Calculated properties

| Crystal | Functional | Remark | Formation energy (reference species: CH$_{4}$(g), H$_{2}$(g)) [eV] |
|---|---|---|---|
| Cp adsorbed on Ru(10-11) | optB88-vdW//rev-vdW-DF2 | the same calculation in rev-vdW-DF2 missed its lab check | 3.47 |